reaction RuCp2* → Ru(Cp)* + (Cp)* on Ru(0001) precovered with 10.1 H per nm², surface cell area 1.59 nm² by r2SCAN+rVV10//rev-vdW-DF2 (remark: the same calculation in rev-vdW-DF2 missed its lab check on clean surfaces' barriers; the search may have missed a lower arrangement of the layer; DFT didn't follow the whole path) => activation barrier from the adsorbed reactant 1.40 eV, energy of the transition state relative to the gas-phase reactant 0.21 eV
the gas-phase dissociative ionization e⁻ + Hf(NMe2) → Hf⁺ + NMe2 + 2 e⁻ by CCSD(T)//ωB97X-D3(BJ) (remark: not checked against measurements; an atom's spin-orbit lowering may be too small) => thermochemical threshold energy at 0 K 10.45 eV
low-density a-InGaZnO4 (ρ = 4.75 g/cm³), In atom (neighbours O at 2.09, 2.09, 2.14, 2.16 and 2.52 Å; nearest metal Ga at 3.12 Å; 2.36 Å from the defect) at an O vacancy holding one H (charge 0; as H on metal; the missing O was bonded to 2 In and 1 Ga; nearest metals Ga at 1.8 Å, In at 2.2 Å, In at 2.4 Å, Ga at 3.3 Å and Zn at 3.3 Å) by HSE06 on r2SCAN geometries (remark: not checked against measurements; a learned potential made the glass; it may ionize in a larger cell; this method's Ga and In couplings were 30 to 70% too small in two measured radicals; the isotropic part lacks core polarization; this form is never the stable one in HSE06) => isotropic ¹¹⁵In hyperfine coupling 898 MHz, principal ¹¹⁵In hyperfine value (smallest in size) 883 MHz, principal ¹¹⁵In hyperfine value (middle in size) 885 MHz, principal ¹¹⁵In hyperfine value (largest in size) 926 MHz
the reaction SiI2N(C(CH3)(NCH3))(CH3)* → SiIN(C(CH3)(NCH3))(CH3)* + I* on Ni-terminated δ-Ni2Si(100) (axes b < a < c) by rev-vdW-DF2 => Si-I distance in the transition state (breaking bond) 3.40 Å, magnitude of the transition state's imaginary frequency (rigid slab) 16 cm-1, net Bader charge on the adsorbate in the transition state -0.20 e, zero-point correction to the forward barrier -0.01 eV
TaCp2 adsorbed on Si-terminated TaSi2(10-12) by optB88-vdW//rev-vdW-DF2 (remark: the same calculation in rev-vdW-DF2 missed its lab check) => formation energy (against Ta(s), CH4(g) and H2(g)) 9.89 eV
non-crystalline TiO2 with 4.1 OH groups per square nanometre and Ru(EtCp) grafted onto O by reaction of 1,1′-diethylruthenocene with a surface O-H group (EtCpH eliminated), reaction Ru(EtCp)* + H2 → RuH(EtCp)* + H* (with that H on an atom that held the fragment), 1.46 nm² supercell by r2SCAN+rVV10 (remark: one patch of a glass that a learned potential made) => H-O distance at the transition state (a bond that the reaction forms) 1.32 Å, Ru-H distance at the transition state (a bond that the reaction forms) 1.71 Å, H-H distance at the transition state (a bond that the reaction breaks) 1.04 Å, lower bound on the transition state's imaginary frequency 1163 cm-1, zero-point correction to the transition-state energy (relative to the separated reactants) 0.10 eV
In-Ga-Zn oxide (amorphous, 2:2:1 metal atomic ratio), O atom (bonded to 1 In, 1 Ga and 1 Zn; 3.95 Å from the defect) at interstitial H (charge -1; as H on metal; nearest metals Ga at 1.8 Å, In at 1.9 Å, Ga at 2.8 Å, In at 3.1 Å and In at 3.3 Å) by HSE06 on r2SCAN geometries (remark: such values missed their lab check; a learned potential made the glass; usually not the lowest form at this charge) => quadrupole coupling C_Q of ¹⁷O 4.48 MHz
Al(CH3CH(CH2)CH3)I2 adsorbed on Al-terminated θ-CuAl2(001) by r2SCAN+rVV10//rev-vdW-DF2 (remark: the same calculation in rev-vdW-DF2 missed its lab check) => adsorption energy (negative if bound) -2.07 eV, formation energy (against Al(s), CH4(g), HI(g) and H2(g)) -1.22 eV
V_O–2F complex near the interface of a-Al2O3 on a-InGaZnO4, at a depth of 5.1 Å in amorphous Al2O3 from interface 2 by r2SCAN meta-GGA (remark: one site in one model; includes a wider rearrangement of the stack; a lower structure may be missing; not checked against measurements) => passivation reaction energy (negative if exothermic) exchanging atoms with F2 molecules (Fermi level at mid-gap of amorphous InGaZnO4) -4.85 eV, passivation reaction energy (negative if exothermic) from 2 HF, releasing H2 (Fermi level at mid-gap of amorphous InGaZnO4) 0.78 eV
bare Mo(110), reaction Mo(cht)(CO)3 → Mo(cht)(CO)2* + CO* (Mo(cht)(CO)3 = tricarbonyl(cycloheptatriene)molybdenum) at a full inhibitor layer of acetylacetone (enol) (bound by Hacac → C5H7O2* + ½ H2; 3.3 per nm²), 1.54 nm² cell, gas at 10 Pa by transition-state theory on r2SCAN+rVV10 (remark: not checked against measurements; from a constrained structure, not a true saddle; with estimated vibrations) => log10 of the prefactor of the reaction from the adsorbed state in s⁻¹ (250 °C) 9.7, log10 of the rate constant of the reaction from the adsorbed state in s⁻¹ (250 °C) -25.4
gas-phase dissociative electron attachment e⁻ + Zr(NH2)3(NMe2) → Zr(NH2)2(NMe2)⁻ + NH2 by r2SCAN-D4//ωB97X-D3(BJ) (remark: not checked against measurements) => thermochemical threshold energy at 0 K 3.98 eV
CaPt2 in P63/mmc, relaxed using the r2SCAN functional by r2SCAN+SOC => ballistic conductance per area (across the (0001) plane) 0.250 ×10¹⁵ S/m², ballistic conductance per area (across the (10-10) plane) 0.309 ×10¹⁵ S/m², ballistic conductance per area (across the (11-20) plane) 0.315 ×10¹⁵ S/m², ballistic conductance per area (across the (10-11) plane) 0.307 ×10¹⁵ S/m²